DFT results

| Formula | Case | Method | Remark | Result |
|---|---|---|---|---|
| interfacial S in the Ir(111)/N-TiN(111) coincidence interface (N-terminated TiN) | one solute atom per 1.02 nm², matched at 16:13 surface cells, rotated by 13.9°, TiN strained by 0.8% and 0.8% | r²SCAN | not checked against measurements; an idealized interface, with no sites tried inside the TiN | E_seg,FS (solute, bulk Ir substitutional site to Ir fracture surface, negative if bound) -4.97 eV |
| O solute at the Σ9(221)[11̄0] STGB in fcc Ir | one solute atom per 0.89 nm² | r²SCAN | not checked against measurements | solute segregation energy at the fracture surface, lowest-energy site of both surfaces, relative to a substitutional site in bulk Ir (negative means attraction to the surface) -4.30 eV |